DFT results

crystal & space group & case & method & remark & result \\
\hline
Cu4 Pd1 Sb1 & F-43m & - & r2SCAN+SOC & - & density of states within about 0.4 eV of the Fermi level 0.402 states/eV per atom \\
Ni9 Sb1 Si2 & P4/mmm & - & DFT (PBEsol) & doubtful: the average over energy may be far from the value at the Fermi level itself, and can even change the other way & density of states within about 0.4 eV of the Fermi level 0.591 states/eV per atom \\
P1 Sb3 Zr5 & P63/mcm & V(P)^{0} defect, calculated in a cell of 36 atoms & DFT (PBEsol) & - & density of states within about 0.4 eV of the Fermi level 0.553 states/eV per atom \\
Zr6CoAs2 & P31m & - & r2SCAN+rVV10 & - & density of states within about 0.4 eV of the Fermi level 0.794 states/eV per atom \\
titanium monosulphide (TiS) & P63/mmc & Ce(Ti) defect, site fraction 1/18 & WC & - & density of states within about 0.4 eV of the Fermi level 0.753 states/eV per atom \\
Fe4 Mn1 O8 Zn1 & F-43m & - & hybrid DFT (HSE06) & - & density of states within about 0.4 eV of the Fermi level 0.000 states/eV per atom; largest spin moment on one atom 4.056 μB \\
Nb2VWC3 & R3m & neutral Nb interstitial, 28-atom cell & WC & doubtful: a label or description may not fit the structure that was computed & density of states within about 0.4 eV of the Fermi level 0.457 states/eV per atom \\
Ga1 Hf1 Mg1 Rh1 & F-43m & H(i)^{0} defect, calculated in a cell of 32 atoms & r2SCAN+SOC & - & density of states within about 0.4 eV of the Fermi level 0.393 states/eV per atom \\
Ir5 Pt1 W2 & Amm2 & V(Pt)^{0} defect, calculated in a cell of 32 atoms & DFT (r2SCAN) & - & density of states within about 0.4 eV of the Fermi level 0.583 states/eV per atom \\
Hf10 Pt1 Sb5 & C2 & - & HISS & - & density of states within about 0.4 eV of the Fermi level 0.441 states/eV per atom \\
Co7 Ge6 Zr4 & Im-3m & Sn(Ge) defect, site fraction 1/12 & hybrid DFT (HSE06) & - & density of states within about 0.4 eV of the Fermi level 0.421 states/eV per atom \\
TaRhNi2 & Amm2 & neutral C interstitial, 32-atom cell & N12 & - & density of states within about 0.4 eV of the Fermi level 0.518 states/eV per atom \\
Al1 Hf1 Ni1 Pd1 & P-3m1 & Pd(Hf)^{0} defect, calculated in a cell of 32 atoms & DFT (LDA) & - & density of states within about 0.4 eV of the Fermi level 0.563 states/eV per atom \\
NbMnNiAl & F-43m & - & DFT (r2SCAN) & - & density of states within about 0.4 eV of the Fermi level 0.724 states/eV per atom \\
Co5 Pd1 Pt2 & I4/mmm & - & DFT (r2SCAN) & - & density of states within about 0.4 eV of the Fermi level 0.831 states/eV per atom; spin polarisation near the Fermi level -70.69 %; largest spin moment on one atom 2.170 μB \\
indium monoantimonide-IV & Cmcm & Nb(In) defect (site 1 of 2), site fraction 1/12 & DFT (r2SCAN) & doubtful: a missing or small moment may come from starting with too little spin, or none & density of states within about 0.4 eV of the Fermi level 0.469 states/eV per atom \\